At the optB86b-vdW level, CdLiAgSiSe2S2 [P1, #1] (remark: doubtful) shows a direction-averaged hole mass m_h (harmonic mean) of 1.019 mₑ.
According to r2SCAN+rVV10, Fe substituting for Ge (6-fold site) in CaGe2O5 [Pbam] (1 in 8) has a M_tot per cell of 4 μB and a maximum spin magnetic moment on a single atom of 3.350 μB.
According to PBEsol+SOC, Pt substituting for Nb in GdNbO4 [C2/c] (1 in 4) (remark: doubtful) has a M_tot per cell of 28.41 μB, a maximum spin magnetic moment on a single atom of 6.750 μB and a maximum absolute site-resolved orbital moment m_orb of 0.086 μB.
According to TM, a neutral O vacancy (next to 1 Mo and 1 V) in TiV2MoO10 [P4] (28-atom cell) has a M_tot per cell of 2 μB.
At the rVV10 level, a neutral arsenic monovacancy in As2Te5 [C2/m, #12] (35-atom cell) shows an electronic density of states near the Fermi level (within about 0.4 eV) of 0.405 states/eV per atom.
According to r2SCAN+rVV10, Ga4NiPt3La2 [P-4m2, #115] has an electronic density of states near the Fermi level (within about 0.4 eV) of 0.661 states/eV per atom.
At the r2SCAN meta-GGA level, neutral selenium on the antimony site (next to 1 Se and 5 Te) in a sheet of BiSbTe2Se (20-atom cell, from the pure elements) shows an energy of formation of 1.12 eV.
At the HSE06 hybrid DFT level, the AlRh8 (110) surface [I4/mmm, #139] (11.3 Å film) shows a calculated band gap of 0.00 eV.
According to SevenNet-0 (machine-learned potential), a neutral Sc vacancy (13-fold site) in MgSc3Au2 [P4/mmm] (54-atom cell, from the pure elements) has an energy of formation of 1.35 eV.
According to r2SCAN+D3(BJ), a two-dimensional crystal of HgSnSe2 [R3m, #160] (2 layers) (remark: doubtful) has an ionisation energy of 4.26 eV.
At the r2SCAN meta-GGA level, NiRh2Ge [Fm-3m, #225] shows an average volume per atom of 12.9 Å³/atom.
According to r2SCAN meta-GGA, a neutral selenium monovacancy in AlCuSe2 [P42/m, #84] (32-atom cell) has a mean outward NN displacement Δr around the defect of -0.177 angstrom and a largest host-atom relaxation distance of 0.756 angstrom.
According to HISS, a neutral chlorine monovacancy in a sheet of PdCl2 (36-atom cell) has an ionisation energy of 7.46 eV.
At the r2SCAN+rVV10 level, neutral nickel on the manganese site in ZnNi6Mn [P4/mmm, #123] (32-atom cell, from the pure elements) shows an energy of formation of 0.98 eV.
According to DFT (PBEsol), a neutral scandium monovacancy (site 3 of 3) in ScYN2 [C2, #5] (36-atom cell) (remark: doubtful: the moment doesn't fit the electron count, so bands are partly filled on this k-mesh) has a M_tot per cell of 1.594 μB and a maximum spin magnetic moment on a single atom of 0.230 μB.
According to DFT-LDA, cadmium on the mercury site in SnHgAg2Se2Te2 [Fmm2, #42] (1 in 4) (remark: doubtful: it includes the strain energy of another functional's geometry) has an energy of substitution of -0.51 eV.
According to DFT (PBEsol), RhAl6Ge2 [P-62m] has a bulk elastic modulus of 99 GPa.
According to HISS, Co3Fe3Mn2Hf4 [P-1, #2] has a calculated band gap of 0.00 eV.
According to r2SCAN meta-GGA, the Pd3Ti2 (110) surface [Cmcm, #63] (17.8 Å film) has an avg. NN distance r_NN of 2.584 angstrom, a distance between the top and bottom atomic planes of the slab of 16.84 angstrom and a min. internuclear distance of 2.486 angstrom.
At the DFT (PBEsol) level, AuRuTi2 [P4/mmm, #123] shows a bulk elastic modulus of 188 GPa.
At the r2SCAN+D3(BJ) level, a neutral oxygen monovacancy (site 2 of 4) in ScLiAs2O7 [C2, #5] (33-atom cell, from the pure elements) (remark: doubtful: it includes the strain energy of another functional's geometry) shows an energy of formation of 2.50 eV.
At the HSE06 hybrid DFT level, RuPtZnAl [F-43m] shows a calculated band gap of 0.00 eV.
According to r2SCAN meta-GGA, Tl3AgNa2S6 [C2/m, #12] has a direction-averaged hole mass m_h (harmonic mean) of 0.488 mₑ, a Hill-averaged shear modulus G_H of 17.18 GPa, a VRH Young's modulus of 46.17 GPa, a maximum zone-centre vibrational frequency of the computational cell of 259.7 cm⁻¹, a Poisson's ratio (Hill) of 0.344 and a polycrystalline P-wave velocity of 3.431 km/s.
According to r2SCAN meta-GGA, the NiPt2W (100) surface [I4/mmm, #139] (5.7 Å film) has a calculated band gap of 0.00 eV.
At the DFT (PBEsol) level, Cu substituting for Au in BaCa2Au2 [I4/mmm] (1 in 10) shows an electronic density of states near the Fermi level (within about 0.4 eV) of 0.757 states/eV per atom.
At the rSCAN level, neutral hafnium on the aluminum site (12-fold site) in Al5CoHf [P4/mmm, #123] (28-atom cell) shows an electronic density of states near the Fermi level (within about 0.4 eV) of 0.380 states/eV per atom.
According to r2SCAN meta-GGA, Al7Ni4Co3 [Pm, #6] has an electronic density of states near the Fermi level (within about 0.4 eV) of 0.515 states/eV per atom.
According to r2SCAN+D4, a neutral lanthanum monovacancy in La2SrP2N6 [P-1, #2] (33-atom cell, from the pure elements) has an energy of formation of 7.43 eV.
At the optPBE-vdW level, RuNi3InSi7 [Amm2] (middle pair) (remark: doubtful: it includes the strain energy of another functional's geometry) shows an E_int of the pair (< 0 for attraction) of -0.144 eV.
According to PET-MAD-S 1.6 (machine-learned potential), the InNaSe2 (11-20) surface [R-3m, #166] (4.0 Å film) has a γ_surf of 0.27 J/m^2.
According to DFT (PBEsol), Cl substituting for S (site 1 of 3) in a sheet of Zr2S3Se (1 in 18) (remark: doubtful) has an energy of substitution of -0.52 eV.
According to PET-OMat-S (machine-learned potential), CuCo2Ti2 [P4/mbm, #127] has a bulk elastic modulus of 153 GPa.